DFT results

According to DFT (PBEsol), Hf diffusion along the Σ7 (21-30)[0001] symmetric tilt grain boundary in hcp Ru (remark: the same calculation in r2SCAN missed its lab check; may depend on the cell's width) has a Q ∥ [0001] (incl. any defect formation) of 4.07 eV, an activation energy in the easiest direction minus the bulk value of -1.05 eV and an activation energy in the easiest direction minus the bulk value, plus the segregation energy of -3.09 eV.

At the RPBE level, Ti GB diffusion in fcc Cu (along the Σ3(112)[1-10] STGB) (remark: the same calculation in r2SCAN missed its lab check) shows a Q ∥ [1-10] (incl. any defect formation) of 1.13 eV, a Q ∥ [11-1] (incl. any defect formation) of 1.51 eV, an activation energy in the easiest direction minus the bulk value of -0.48 eV and an activation energy in the easiest direction minus the bulk value, plus the segregation energy of -0.64 eV.